DFT results

Crystal; Symmetry; Case; Theory; Remark; net spin moment [μB/atom]
Mg2CrN3; #15; -; SOGGA; -; 0.17
YLuCr2O8; #119; spins ferromagnetic; PBEsol; -; 0.17
Sr2NdRuO6; Fm-3m; -; r2SCAN; doubtful; 0.00
MgY5Mn3Ni3; Imm2; -; r2SCAN; -; 1.02